Task: estimate the r2SCAN+rVV10 result for a Sr(0001)/monoclinic MoO$_{2}$(010) stack, fit 3.
Answer: ideal work of separation (W$_{sep}$) 2.40 J m-2, shortest interfacial contact distance 2.31 angstrom and work function of Sr minus that of MoO$_{2}$ -3.26 eV

Q: What does r2SCAN+rVV10 give for a NaBr(110)/Dy$_{2}$O$_{2}$Te(103) stack?
A: The ideal work of separation (W$_{sep}$) is 0.454 J m-2, the shortest interfacial contact distance is 2.40 angstrom and the dipole potential step across the interface is -0.676 eV.

Task: estimate the r2SCAN+rVV10 result for a Rb$_{2}$HgO$_{2}$(001)/Y$_{6}$WO$_{12}$(11$\bar{2}$0) stack.
Answer: ideal work of separation (W$_{sep}$) 0.894 J m-2, shortest interfacial contact distance 2.19 angstrom and dipole potential step across the interface -1.58 eV

Q: What does r2SCAN+rVV10 give for a ZrN(100)/Cu(100) stack?
A: The ideal work of separation (W$_{sep}$) is 2.23 J m-2, the shortest interfacial contact distance is 2.26 angstrom and the work function of ZrN minus that of Cu is -2.58 eV.

Task: estimate the r2SCAN+rVV10 result for a CuBr(110)/CdP$_{2}$(100) stack.
Answer: ideal work of separation (W$_{sep}$) 0.723 J m-2, shortest interfacial contact distance 2.17 angstrom and dipole potential step across the interface 0.518 eV

Task: estimate the r2SCAN+rVV10 result for a PbTe(110)/RuSi(110) stack, fit 2.
Answer: ideal work of separation (W$_{sep}$) 1.69 J m-2, shortest interfacial contact distance 2.65 angstrom and dipole potential step across the interface -1.25 eV

Q: What does r2SCAN+rVV10 give for P42/mnm FeGa3(111) on Fm-3m K2S(111)?
A: The ideal work of separation (W$_{sep}$) is 0.664 J m-2, the shortest interfacial contact distance is 2.27 angstrom and the dipole potential step across the interface is 2.31 eV.

Q: What does r2SCAN+rVV10 give for P4/nmm NdOBr(001) on Pnma CsPbBr3(010)?
A: The ideal work of separation (W$_{sep}$) is 0.278 J m-2, the shortest interfacial contact distance is 3.16 angstrom and the dipole potential step across the interface is -0.170 eV.

Task: estimate the r2SCAN+rVV10 result for C2/c NdNbO4(010) on Fd-3m Si(110), fit 4.
Answer: ideal work of separation (W$_{sep}$) 1.24 J m-2, shortest interfacial contact distance 1.68 angstrom and dipole potential step across the interface -1.22 eV

Task: estimate the r2SCAN+rVV10 result for Fm-3m KCl(110) on F-43m SiGe(110).
Answer: ideal work of separation (W$_{sep}$) 0.365 J m-2, shortest interfacial contact distance 2.18 angstrom and dipole potential step across the interface -1.48 eV

Task: estimate the r2SCAN+rVV10 result for Fm-3m SrF2(111) on P63/mmc Sc2O2S(0001).
Answer: ideal work of separation (W$_{sep}$) 0.489 J m-2, shortest interfacial contact distance 2.06 angstrom and dipole potential step across the interface -0.927 eV

Task: estimate the r2SCAN+rVV10 result for Im-3m Ta(110) on Pnma Ir2Si(001).
Answer: ideal work of separation (W$_{sep}$) 5.41 J m-2, shortest interfacial contact distance 2.51 angstrom and work function of Ta minus that of Ir$_{2}$Si -0.192 eV

Task: estimate the r2SCAN+rVV10 result for a Sc$_{2}$O$_{3}$(100)/HfO$_{2}$(001) [Pbca] stack.
Answer: ideal work of separation (W$_{sep}$) 1.90 J m-2, shortest interfacial contact distance 2.01 angstrom and dipole potential step across the interface -0.681 eV

Task: estimate the r2SCAN+rVV10 result for Fm-3m VN(100) on P42/mnm Ti2N(210).
Answer: ideal work of separation (W$_{sep}$) 3.91 J m-2, shortest interfacial contact distance 1.98 angstrom and work function of VN minus that of Ti$_{2}$N -0.295 eV

Task: estimate the r2SCAN+rVV10 result for P63/mmc BN(0001) on P-3m1 Ge2Sb2Te5(0001).
Answer: ideal work of separation (W$_{sep}$) 0.291 J m-2, shortest interfacial contact distance 3.66 angstrom and dipole potential step across the interface -0.235 eV

Task: estimate the r2SCAN+rVV10 result for a MoSi$_{2}$(001)/AlN(10$\bar{1}$0) stack (remark: this method failed a lab check: work of separation).
Answer: ideal work of separation (W$_{sep}$) 2.60 J m-2

Task: estimate the r2SCAN+rVV10 result for an Al(111)/AlSb(111)B stack, fit 3 (remark: this method failed a lab check: work of separation).
Answer: ideal work of separation (W$_{sep}$) 0.959 J m-2

Q: What does r2SCAN+rVV10 give for an Ir(100)/NiSi(001) stack?
A: The ideal work of separation (W$_{sep}$) is 5.13 J m-2, the shortest interfacial contact distance is 2.30 angstrom and the work function of Ir minus that of NiSi is 1.11 eV.

Q: What does r2SCAN+rVV10 give for a SnSe(010) [Cmcm]/Ca$_{3}$BiN(100) stack?
A: The ideal work of separation (W$_{sep}$) is 0.983 J m-2, the shortest interfacial contact distance is 2.07 angstrom and the dipole potential step across the interface is 1.56 eV.

Task: estimate the r2SCAN+rVV10 result for a Pt(111)/MgB$_{4}$(100) stack (remark: this method failed a lab check: work of separation).
Answer: ideal work of separation (W$_{sep}$) 3.38 J m-2

Q: What does r2SCAN+rVV10 give for a ScSe(100)/Sb(0001) stack?
A: The ideal work of separation (W$_{sep}$) is 0.589 J m-2, the shortest interfacial contact distance is 3.07 angstrom and the work function of ScSe minus that of Sb is -0.853 eV.

Q: What does r2SCAN+rVV10 give for an AlAs(110)/Ba$_{2}$MgWO$_{6}$(100) stack, fit 3?
A: The ideal work of separation (W$_{sep}$) is 1.06 J m-2, the shortest interfacial contact distance is 1.79 angstrom and the dipole potential step across the interface is 1.51 eV.

Task: estimate the r2SCAN+rVV10 result for a ZnAl$_{2}$Te$_{4}$(100)/monoclinic Ga$_{2}$O$_{3}$(100) stack.
Answer: ideal work of separation (W$_{sep}$) 0.185 J m-2, shortest interfacial contact distance 3.16 angstrom and dipole potential step across the interface -0.324 eV

Task: estimate the r2SCAN+rVV10 result for a Hf(0001)/Li$_{3}$P(0001) stack (remark: this method failed a lab check: work of separation).
Answer: ideal work of separation (W$_{sep}$) 1.16 J m-2

Task: estimate the r2SCAN+rVV10 result for a BaF$_{2}$(111)/WS$_{2}$(0001) stack.
Answer: ideal work of separation (W$_{sep}$) 0.265 J m-2, shortest interfacial contact distance 2.90 angstrom and dipole potential step across the interface -0.0854 eV

Q: What does r2SCAN+rVV10 give for a PdCoO$_{2}$(01$\bar{1}$5)/NdTe(100) stack?
A: The ideal work of separation (W$_{sep}$) is 2.45 J m-2, the shortest interfacial contact distance is 2.20 angstrom and the work function of PdCoO$_{2}$ minus that of NdTe is 2.66 eV.

Q: What does r2SCAN+rVV10 give for an Y$_{2}$O$_{3}$(110)/CuBS$_{2}$(101) stack?
A: The ideal work of separation (W$_{sep}$) is 1.49 J m-2, the shortest interfacial contact distance is 1.32 angstrom and the dipole potential step across the interface is -2.32 eV.

Q: What does r2SCAN+rVV10 give for a RbF(100)/Ca$_{2}$AsI(10$\bar{1}$4) stack?
A: The ideal work of separation (W$_{sep}$) is 0.421 J m-2, the shortest interfacial contact distance is 2.21 angstrom and the dipole potential step across the interface is -2.22 eV.

Task: estimate the r2SCAN+rVV10 result for a BaAg$_{5}$(0001)/MgO(100) stack, fit 2 (remark: this method failed a lab check: work of separation).
Answer: ideal work of separation (W$_{sep}$) 0.683 J m-2

Q: What does r2SCAN+rVV10 give for a V$_{2}$AlC(0001)/InF$_{3}$(11$\bar{2}$0) stack, fit 3 (remark: this method failed a lab check: work of separation)?
A: The ideal work of separation (W$_{sep}$) is 3.13 J m-2.

Task: estimate the r2SCAN+rVV10 result for a Si$_{3}$Ge(112) [diamond structure (110)]/Si(110) stack.
Answer: ideal work of separation (W$_{sep}$) 3.60 J m-2, shortest interfacial contact distance 2.35 angstrom and dipole potential step across the interface -0.00185 eV

Task: estimate the r2SCAN+rVV10 result for a TaS$_{2}$(0001)/CuTe(001) stack.
Answer: ideal work of separation (W$_{sep}$) 0.354 J m-2, shortest interfacial contact distance 3.48 angstrom and work function of TaS$_{2}$ minus that of CuTe 1.44 eV